DFT results

[HSE] Cd2Zn3S3Se2 [R3m], (11-20) surface, 4.0 Å film: E_vac − E_CBM = 3.30 eV
[LDA] InPbClI₂, nanosheet: E_vac − E_CBM = 3.76 eV
[vdW-DF3-opt1] La₅PAs₄ [Immm], (010) face, slab thickness = 6.1 Å: E_vac − E_CBM = 3.73 eV
[r²SCAN] Cs₂CeCl₆ [Fm-3m], (111) face, slab thickness = 6.1 Å: E_vac − E_CBM = 5.32 eV
[r²SCAN+rVV10] HfNAt [Pmmn], nanosheet, thickness of 2 layers: E_vac − E_CBM = 3.72 eV
[r²SCAN] SnPtO4, neutral Sn vacancy in a sheet, 36-atom cell: E_vac − E_CBM = 7.41 eV
[HSE] CsBH₄ [F-43m], (001) face, slab thickness = 14.4 Å: E_vac − E_CBM = 0.62 eV
[GGA-PBEsol] AcPtI, neutral V_Pt center in a sheet, 24 atoms/cell: E_vac − E_CBM = 4.27 eV
[GGA-PBEsol] HgZn4S2Te3 [Cm], (010) surface, 8.3 Å film: E_vac − E_CBM = 3.74 eV
[r²SCAN+rVV10] Mo₂STe₃ [Pmn2₁], nanosheet, layer count 1 (remark: doubtful): E_vac − E_CBM = 3.73 eV
[optB88-vdW] Hg₂SeTe [Pmn2₁], (110) face, slab thickness = 4.0 Å: E_vac − E_CBM = 2.94 eV
[LDA] CdZn₂Te₃ [Imm2], (010) face, slab thickness = 19.7 Å: E_vac − E_CBM = 4.31 eV